DFT-PBEsol run on Ir9NiTi2 [P4/mmm, #123], neutral point defect V_Ni, 48-atom cell, from the pure elements finished: defect formation energy = 1.94 eV
DFT-HSE06 run on Au2MnZn [Fm-3m, #225] finished: calculated band gap = 0.00 eV
DFT-PBEsol run on (100)-oriented IrZnZr2 surface [P21/m, #11], 10.1 Å film finished: surface energy = 1.67 J/m2
DFT-PBEsol run on Cs2O4Rb2Rh [Cm, #8] finished: energy of formation = -1.18 eV/atom
DFT-r2SCAN run on C6HfNb3Ta2 [P3m1, #156], point defect Ge_C (site 5 of 6), 1 in 24 finished: lattice constant a = 3.206 Å, lattice constant c = 15.72 Å, mean distance from the doped site to its 6 nearest neighbours = 2.466 Å, change in volume per atom = 2.398 %
MS-B86bl run on MoO5V [P4/n, #85], point defect Zr_Mo, 1 in 4 finished: density of states within about 0.4 eV of the Fermi level = 0.158 states/eV per atom, spin polarisation near the Fermi level = 67.92 %, net spin moment of the cell = 1.994 μB, largest spin moment on one atom = 0.451 μB
r2SCAN+SOC run on CN4Zr5 [Immm, #71], neutral point defect B_i, 30-atom cell, from the pure elements (remark: doubtful: it includes the strain energy of another functional's geometry) finished: defect formation energy = 4.09 eV
DFT (LDA) run on RbAuS2 [P4/mbm] finished: mean electron mass = 0.61 m_e
DFT-HSE06 run on (100)-oriented Mo2O6W surface [P42/mnm, #136], 9.8 Å film (remark: doubtful: it includes the strain energy of another functional's geometry) finished: surface energy = 1.27 J/m2
vdW-DF-C09 run on LaO4Pd2 [I41/a, #88], neutral point defect La_Pd, 28-atom cell, from the pure elements (remark: doubtful: it includes the strain energy of another functional's geometry) finished: defect formation energy = -6.13 eV
DFT-PBEsol run on CsLiSeO4 [F-43m] finished: mean electron mass = 0.68 m_e
r2SCAN+SOC run on (001)-oriented Al3Pt2Sr2 surface [C2/m, #12], 6.5 Å film (remark: doubtful: it includes the strain energy of another functional's geometry) finished: surface energy = 1.18 J/m2
DFT-HSE06 run on FeCo3Ni3 [P63/m] finished: net moment = 1.49 μB/atom
optB88-vdW run on Au3In5Sn [P3m1] finished: density of states within about 0.4 eV of the Fermi level = 0.348 states/eV per atom
DFT (LDA) run on In2Te, (110) slab, about 12 Å thick, with Tl for the outermost In finished: density of states within about 0.2 eV of the Fermi level = 0.372 states/eV per atom
r2SCAN+rVV10+SOC run on (100)-oriented BaCrO4 surface [Pnma, #62], 13.5 Å film (remark: doubtful: it includes the strain energy of another functional's geometry) finished: surface energy = 0.67 J/m2
DFT-HSE06 run on Cu4HfY [P4/mmm, #123] finished: energy of formation = -0.14 eV/atom
r2SCAN+rVV10 run on MnS4Sc2 [C2/m, #12], point defect Au_Mn, 1 in 4 (remark: doubtful: it includes the strain energy of another functional's geometry) finished: substitution energy = 3.28 eV
DFT-PBEsol run on K2MnF6 [Fm-3m], Sr substituting for K, 1 in 8 finished: net spin moment of the cell = 13 μB, largest spin moment on one atom = 2.710 μB
LAK run on InIr7 [Fm-3m, #225] finished: density of states within about 0.4 eV of the Fermi level = 0.727 states/eV per atom
SevenNet-l3i5 (machine-learned potential) run on (001)-oriented Ni2Pd3 surface [C2/c, #15], 8.6 Å film finished: surface energy = 1.27 J/m2
DFT-r2SCAN run on Sc4PdAu2Ga [R-3m], neutral Pd-on-Au antisite, 32-atom cell finished: mean outward shift of the defect site's first shell of neighbours = -0.012 Å, largest shift of a host atom = 0.215 Å
r2SCAN+SOC run on Y2SiS [I41/amd] finished: energy of formation = -1.65 eV/atom
DFT-PBEsol run on NiRuY2 [P4/mmm, #123], point defect Ca_Y, 1 in 16 finished: substitution energy = 1.12 eV
DFT-HSE06 run on Cs2Pd3S4 [Fmmm, #69] finished: calculated smallest direct gap = 2.529 eV
DFT-r2SCAN run on InGaAl2N4 [P3m1], neutral In vacancy (site 2 of 2), 48-atom cell finished: mean outward shift of the defect site's first shell of neighbours = 0.056 Å, largest shift of a host atom = 0.158 Å
r2SCAN+rVV10 run on AlNb6V [Pm-3, #200] finished: density of states within about 0.4 eV of the Fermi level = 1.004 states/eV per atom
DFT (LDA) run on (100)-oriented CuPt4 surface [I4/m, #87], 9.1 Å film finished: work function = 5.33 eV
TPSSh run on tetragonal CdCu2GeSe4 (remark: doubtful) finished: calculated widest gap near the Fermi level = 0.542 eV; vs experiment: band gap = 1.2 eV (α, stannite type)
AM05 run on S3Te5Zn8 [Pm, #6], neutral point defect V_Zn (site 8 of 8), 32-atom cell, from the pure elements (remark: doubtful: it includes the strain energy of another functional's geometry) finished: defect formation energy = 2.01 eV
DFT-r2SCAN run on InGa3Al2N6 [P2], neutral Ga vacancy (site 2 of 2), 24-atom cell (remark: doubtful: two programs disagree under PBEsol) finished: net spin moment of the cell = 3.001 μB
rMS-RPBEl run on (001)-oriented C2OTi6 surface [P42/mnm, #136], 9.2 Å film finished: work function = 2.97 eV